First-principles data

LAK on r²SCAN geometries run on amorphous InGaZnO4 of low density (4.75 g/cm³), O atom (neighbours In at 2.05 Å (which has 3 O), In at 2.05 Å (5 O), In at 2.08 Å (4 O); 4.12 Å from the defect) at an O vacancy holding one H (charge 0; as H on metal; the missing O was bonded to 2 In and 1 Zn; nearest metals In at 2.1 Å, Zn at 2.5 Å, In at 2.5 Å, Zn at 2.6 Å and Zn at 3.7 Å) (remark: not checked against measurements; a learned potential made the glass; this form is never the stable one in HSE06) finished: isotropic ¹⁷O hyperfine coupling = -58.5 MHz, principal ¹⁷O hyperfine value (smallest in size) = -46.4 MHz, principal ¹⁷O hyperfine value (middle in size) = -46.6 MHz, principal ¹⁷O hyperfine value (largest in size) = -82.6 MHz